Computed values

r2SCAN+rVV10 with HSE06 band edges run on I41/amd ZrSiO4(100) on R-3m KLuS2(0001) finished: valence band offset Ev(ZrSiO4) − Ev(KLuS2) = -5.54 eV, conduction band offset Ec(ZrSiO4) − Ec(KLuS2) = -2.33 eV
r²SCAN run on PbHfO4 (Pnc2) finished: E_f = -2.35 eV/atom
r²SCAN run on Ta8CoSi3 (P4/nnc) finished: bulk modulus B0 = 232 GPa
r2SCAN+rVV10 run on Na3AgO2 (110) [Ibam] covered by BaZrO3 (100) [Pm-3m] finished: interface separation energy = 1.91 J/m², shortest interfacial contact distance = 1.98 angstrom, interface dipole = 1.86 eV
r²SCAN run on MnFe5RhPt(110) (P4mm) finished: workfunction = 4.70 eV
r2SCAN+rVV10 with HSE06 band edges run on 2D heterostructure MoTe2/MoSe2 finished: conduction band offset Ec(MoTe2) − Ec(MoSe2) = 0.0453 eV
HSE06+SOC run on junction between MgSe and MgS, strained to Hg0.1875Cd0.8125S (001) finished: conduction band offset Ec(MgS) − Ec(MgSe) = 0.177 eV, valence band offset Ev(MgSe) − Ev(MgS) = 0.586 eV, calculated band gap Eg of MgSe = 3.53 eV, calculated band gap Eg of MgS = 4.29 eV
r²SCAN run on PrIr4Ga (P-6m2) finished: modulus of elasticity in shear = 83 GPa, tensile modulus = 221 GPa
r2SCAN+rVV10 run on ZnAl2O4 (110) [Fd-3m] covered by Co2FeAl (110) [Fm-3m] finished: shortest interfacial contact distance = 1.86 angstrom, interface dipole = -0.192 eV
r2SCAN+rVV10 with HSE06 band edges run on Ag4SiO4 (101) [P42/n] with a Li2PdO2 (001) [Immm] overlayer finished: valence band offset Ev(Li2PdO2) − Ev(Ag4SiO4) = 0.410 eV, conduction band offset Ec(Li2PdO2) − Ec(Ag4SiO4) = 1.86 eV
HSE06+SOC run on junction between GaAs1−xSbx (x = 0.125) and InxAl1−xP (x = 0.5), strained to GaAs (001) finished: conduction band offset Ec(In0.5Al0.5P) − Ec(GaAs0.875Sb0.125) = 0.172 eV, valence band offset Ev(GaAs0.875Sb0.125) − Ev(In0.5Al0.5P) = 0.971 eV, calculated band gap Eg of GaAs0.875Sb0.125 = 1.06 eV, calculated band gap Eg of In0.5Al0.5P = 2.20 eV
r²SCAN run on A-type Y2O3 (P-3m1) finished: ε_misfit on Si(111) (best match with symmetry retained) = 5.3 %, MCIA on the silicon (111) substrate for mismatch up to 2% = 154 Å², epitaxial strain on Si(111) (best simple symmetry-preserving lattice match) = 5.3 %, strain ε at the optimal simple lattice match with Si(111) = 5.3 %
r²SCAN run on Be3Ga8GeSi2B2As16 (P-4) finished: E_hull (compound itself excluded from the hull) = 47 meV/atom
r2SCAN+rVV10 run on P4/ncc Sr3SiO5(110) on P63mc ZnO(10-10) finished: interface separation energy = 1.20 J/m², shortest interfacial contact distance = 2.01 angstrom, interface dipole = -1.74 eV
r2SCAN+rVV10 with HSE06 band edges run on Ce (001)–ThO2 (110) interface finished: barrier height ΦBn = 1.60 eV
r2SCAN+rVV10 with HSE06 band edges run on Ti2AlN (0001) [P63/mmc] on top of MgO (100) [Fm-3m], coincidence cell 2 (remark: this method failed a lab check: a barrier's change between two metals on one substrate) finished: barrier height ΦBn = 2.64 eV, barrier height ΦBp = 4.05 eV
r2SCAN+rVV10 run on TaBO4 (110) [I41/amd] covered by KF (100) [Fm-3m] finished: interface separation energy = 0.509 J/m², shortest interfacial contact distance = 1.97 angstrom, interface dipole = -2.52 eV
r2SCAN+rVV10 with HSE06 band edges run on Zn2PN3 (100) [Cmc21] with a Si3Ge (112) [P-4m2] [diamond structure (110)] overlayer finished: valence band offset Ev(Si3Ge) − Ev(Zn2PN3) = 2.27 eV, conduction band offset Ec(Si3Ge) − Ec(Zn2PN3) = -1.12 eV
HSE06 with r2SCAN's spin-orbit shift run on 2D heterostructure WSeS/WS2 finished: calculated band gap Eg of WS2 = 2.04 eV, calculated band gap Eg of WSeS = 1.90 eV
r2SCAN with HSE06 band edges run on Gd on top of AlGaAs2 (001) (remark: this method failed a lab check: a barrier's change between two contacts on one III–V crystal; this method failed a lab check: a barrier's change between two nitrides or other such compounds on Si or Ge; 4f levels left out) finished: barrier height ΦBn = 0.471 eV, barrier height ΦBp = 1.27 eV
r2SCAN+rVV10 run on NaBr (100) [Fm-3m] covered by SiTe2 (01-11) [P-3m1] (remark: this method failed a lab check: work of separation) finished: interface separation energy = 0.105 J/m²
r2SCAN+rVV10 with HSE06 band edges run on Fm-3m BaTe(100) on P4/nmm SnO(001) finished: valence band offset Ev(BaTe) − Ev(SnO) = -0.139 eV, conduction band offset Ec(BaTe) − Ec(SnO) = 1.66 eV
r2SCAN+rVV10 run on I4/mmm In(001) on Fm-3m BaS(100), fit 2 (remark: this method failed a lab check: work of separation) finished: interface separation energy = 0.554 J/m²
r²SCAN run on Tc4N(101) (P2/m) finished: workfunction = 4.30 eV
r2SCAN+rVV10 with HSE06 band edges run on ZnPtF6 (01-12) [R-3] with a ZnO (10-10) [P63mc] overlayer finished: valence band offset Ev(ZnO) − Ev(ZnPtF6) = 1.19 eV, conduction band offset Ec(ZnO) − Ec(ZnPtF6) = -0.553 eV
r2SCAN+rVV10 with HSE06 band edges run on RbAlF4 (111) [P4/mbm] with a KF (100) [Fm-3m] overlayer, coincidence cell 2 finished: valence band offset Ev(KF) − Ev(RbAlF4) = 2.01 eV, conduction band offset Ec(KF) − Ec(RbAlF4) = 0.753 eV
r2SCAN+rVV10 run on Cmcm Sr2Ta2O7(010) on P21/c SrNb2O6(010) finished: interface separation energy = 0.839 J/m², shortest interfacial contact distance = 2.23 angstrom, interface dipole = -1.22 eV
r2SCAN+rVV10 run on InGaN2 (100) [Pmc21] [wurtzite (11-20)] covered by ZnS (110) [F-43m] finished: interface separation energy = 0.924 J/m², shortest interfacial contact distance = 1.96 angstrom, interface dipole = 0.948 eV
r2SCAN+rVV10 run on ZrGeO4 (001) [I41/a] covered by MgO (100) [Fm-3m] finished: interface separation energy = 0.981 J/m², shortest interfacial contact distance = 1.91 angstrom, interface dipole = -1.59 eV
r²SCAN run on PdHf3O8 (Pnc2) finished: bulk modulus B0 = 165 GPa
r2SCAN+rVV10 run on ZnTe (111)A [F-43m] covered by Au (111) [Fm-3m], coincidence cell 4 (remark: this method failed a lab check: work of separation) finished: interface separation energy = 0.888 J/m²
r2SCAN+rVV10 with HSE06 band edges run on Fe4N (110) [Pm-3m] on top of BAs (110) [F-43m] (remark: this method failed a lab check: a barrier's change between two metals on one substrate) finished: barrier height ΦBn = 1.32 eV, barrier height ΦBp = 0.438 eV